Computed values

Calculations on an Au atom occupying a Hf lattice site in baddeleyite-type hafnium dioxide (charge 0, spin 1/2, about C1 symmetry, nucleus: O with 2 Hf at 2.07 to 2.10 Å and 1 O at 2.36 Å, with the most spin) with DD-PBE0 on HSE06 geometries (remark: this charge is never the stable one) yield an isotropic ¹⁷O hyperfine coupling a of -43.1 MHz, an axial ¹⁷O hyperfine coupling b (A∥ = a + 2b) of -117 MHz, a quadrupole coupling eQVzz/h of ¹⁷O of -13.0 MHz and a net spin on the atom (in its Voronoi cell) of 0.767 electrons.
With HSE06, we obtain for Cl on O's site next to interstitial H in α-Al2O3 (R-3c) (charge +1, spin 1/2, about C1 symmetry, nucleus: O with 4 Al at 1.86 to 2.00 Å and 1 H at 2.04 Å, 2.04 Å from the atom with the most spin, mean of 2 alike) (remark: this charge is never the stable one) an isotropic ¹⁷O hyperfine coupling a of -41.3 MHz, an axial ¹⁷O hyperfine coupling b (A∥ = a + 2b) of -10.2 MHz, a quadrupole coupling eQVzz/h of ¹⁷O of 2.19 MHz, a field-gradient asymmetry η of 0.52, a net spin on the atom (in its Voronoi cell) of 0.056 electrons and a net s spin on the atom (in its PAW sphere) of 0.005 electrons.